{"compound": "MgCa₃S₃O", "space_group": "Amm2", "method": "r²SCAN", "formation energy from the elements [eV/atom]": -2.4}
{"compound": "Au₄RuSc₅(101) slab", "space_group": "P4/mmm", "system": "12.9 Å thin film", "method": "GGA-PBEsol", "WF [eV]": 3.7}
{"compound": "Mg2Cr2O7", "space_group": "C2/m", "system": "(110) surface, 4.9 Å film", "method": "PET-OMat-S (machine-learned potential)", "specific surface energy [J m-2]": 0.5}
{"compound": "Al₂MgBaSi", "space_group": "Imm2", "system": "point defect V_Ba⁰, calculated in a cell of 25 atoms", "method": "AM05", "average DOS within approximately ±0.4 eV of the Fermi level [states/eV per atom]": 0.329}
{"compound": "Ir₂Lu₅(110) slab", "space_group": "C2/c", "system": "11.6 Å thin film", "method": "r²SCAN", "average DOS within approximately ±0.2 eV of the Fermi level [states/eV per atom]": 0.757}
{"compound": "B19′ TiNi(100) slab", "system": "5.6 Å thin film", "method": "GGA-PBEsol", "WF [eV]": 3.2}
{"compound": "In₅CoSc", "space_group": "P4/mmm", "system": "point defect Sc_Co⁰, relative to the pure elements, supercell of 28 atoms", "method": "LDA", "remark": "doubtful: it includes the strain energy of another functional's geometry", "defect formation energy [eV]": 0.6}
{"compound": "Ir₃V(10-10) slab", "space_group": "P6₃/mmc", "system": "9.4 Å thin film", "method": "GGA-PBEsol", "average DOS within approximately ±0.2 eV of the Fermi level [states/eV per atom]": 0.755}
{"compound": "magnesium tetraboride", "space_group": "Pnma", "system": "point defect Cd_B (4-fold site), site fraction 1/32", "method": "LDA", "remark": "doubtful: it includes the strain energy of another functional's geometry", "energy of substitution [eV]": 5.4}
{"compound": "PdNb2Te6", "system": "sheet", "method": "BEEF-vdW", "average DOS within approximately ±0.4 eV of the Fermi level [states/eV per atom]": 0.352}
{"compound": "ZnAg₂Ca₃(110) slab", "space_group": "P4/mmm", "system": "5.1 Å thin film", "method": "r²SCAN", "specific surface energy [J m-2]": 0.6}
{"compound": "LN-type zinc tin trioxide", "method": "HSE", "formation energy from the elements [eV/atom]": -1.6}